r2SCAN on HSE06 geometries gives the O_N-Va_N complex in β-silicon nitride (charge -1, spin 1/2, on the N site with 3 Si at a mean 1.73 Å and the N site with 3 Si at a mean 1.74 Å, about Cs symmetry, nucleus: N with 3 Si at 1.72 to 1.90 Å, 1.9 Å from the atom with the most spin, mean of 2 alike) a ¹⁴N nuclear quadrupole coupling constant of -2.24 MHz and an atomic spin population (Voronoi partitioning) of 0.043 electrons.